Computed values

Crystal	Symmetry	System	Method	Remark	Result	observed
ScZnIn(11-20) slab	P63mc	t_film = 4.5 Å	PBEsol	-	electronic density of states near the Fermi level (within about 0.2 eV) 0.797 states/eV per atom	-
Be6NiZn	R-3m	Be-site Ga (Ga(Be)) (next to 10 Be, 1 Ni and 3 Zn), substituted fraction x = 1/24	r2SCAN	-	a-axis lattice constant 3.698 angstrom; c lattice constant 18.56 angstrom; average nearest-neighbor distance at the 14-coordinate dopant site 2.529 angstrom; change in cell volume per atom 3.217 %	-
L12 Au3Cu	-	Au-site vanadium, substituted fraction x = 1/24	PBEsol	-	electronic density of states near the Fermi level (within about 0.4 eV) 0.383 states/eV per atom; spin polarisation near the Fermi level 16.38 %; highest spin moment of any atom 2.220 μ_B	-
Nb5CrMn4(110) slab	P4/mmm	t_film = 6.4 Å	HSE12	-	theoretical band gap 0.00 eV	-
Mg3IrZn8	Cm	neutral C interstitial, 36-atom cell	r2SCAN+SOC	-	electronic density of states near the Fermi level (within about 0.4 eV) 0.234 states/eV per atom	-
Y5Sc4In4(101) slab	I4/m	t_film = 4.4 Å	r2SCAN	-	WF 2.61 eV	-
GdCu2Ge2(100) slab	I4/mmm	t_film = 4.0 Å	HSE03	doubtful	electronic density of states near the Fermi level (within about 0.2 eV) 0.275 states/eV per atom	-
Ca2LaRuO6	R-3	-	MGGAC	-	threshold energy for strong absorption (10 per micrometer) 2.462 eV; reflectance R at λ = 589 nm 20.50 %; 589 nm refractive index 2.655; extinction coefficient κ (λ = 589 nm) 0.019; 193 nm refractive index 2.134; extinction coefficient κ (λ = 193 nm) 0.980	-
Fe2Pt2Pd5(001) slab	C2/m	t_film = 7.8 Å	r2SCAN	-	electronic density of states near the Fermi level (within about 0.2 eV) 0.727 states/eV per atom; spin polarisation near the Fermi level -41.61 %; highest spin moment of any atom 3.529 μ_B	-
Mg2PdSn2(001) slab	I41/amd	t_film = 19.6 Å	HSE06	-	electronic density of states near the Fermi level (within about 0.2 eV) 0.280 states/eV per atom	-
Hf3Ta2C5	C2/m	neutral C vacancy defect (Vac(C)) (site 2 of 3), 30-site supercell	HSE06	-	electronic density of states near the Fermi level (within about 0.4 eV) 0.199 states/eV per atom	-
cubic antiperovskite Fe3ZnC	-	neutral Zn vacancy defect (Vac(Zn)), 35-site supercell	PBEsol	doubtful	M_tot per cell 30.38 μ_B	-
CaMgB8	Pmn21	-	vdW-DF2	-	atomic volume 9.6 Å^3/atom	-
ordered Mg0.5Cd0.5Se0.25Te0.75	Amm2	-	PBEsol+D3(BJ)	-	direction-averaged hole mass m_h (harmonic mean) 0.280 m_e	-
Ni4Zn(10-11) slab	R-3m	t_film = 8.6 Å	r2SCAN	-	surface energy per unit area 2.06 J/m2	-
Sb2SeTe2	P-1	-	MACE-MPA-0+D3(BJ) (machine-learned potential)	-	Hill shear modulus 16.69 GPa; Young's modulus E in the Hill approximation 43.01 GPa; ν_H 0.289	-
Ge2SeO3	P21	-	LAK	doubtful: it includes the strain energy of another functional's geometry	E_mix (ref. GeO2 and GeSe2, both P41212) 37.63 meV per atom	-
Sc2Si3(100) slab	Fdd2	t_film = 6.7 Å	HSE06	doubtful: it includes the strain energy of another functional's geometry	surface energy per unit area 1.14 J/m2	-
Fe2Co2Pt	R3m	neutral Fe vacancy defect (Vac(Fe)) (next to 6 Co and 6 Fe), 35-site supercell	r2SCAN	-	electronic density of states near the Fermi level (within about 0.4 eV) 0.736 states/eV per atom; spin polarisation near the Fermi level -60.04 %; M_tot per cell 66.59 μ_B; highest spin moment of any atom 3.117 μ_B	-
Sc5CCl8	C2/m	Cl-site I (I(Cl)) (site 2 of 4), substituted fraction x = 1/16	r2SCAN+SOC	doubtful: it includes the strain energy of another functional's geometry	substitution energy E_sub 1.62 eV	-
Pt3Sn(0001) slab	P63/mmc	t_film = 4.6 Å	vdW-DF2	-	electronic density of states near the Fermi level (within about 0.2 eV) 1.056 states/eV per atom	-
Ta5Pt(100) slab	C2/m	t_film = 14.4 Å	HISS	doubtful: it includes the strain energy of another functional's geometry	surface energy per unit area 3.96 J/m2	-
antimony triselenide(010) slab	P21/m	t_film = 6.0 Å	HISS	-	theoretical band gap 1.67 eV	bulk Sb2Se3 (Pnma): band gap = 1.16 eV (indirect, optical absorption threshold)
Pd6Sn2Te	P-62m	-	r2SCAN	-	electronic density of states near the Fermi level (within about 0.4 eV) 0.350 states/eV per atom	-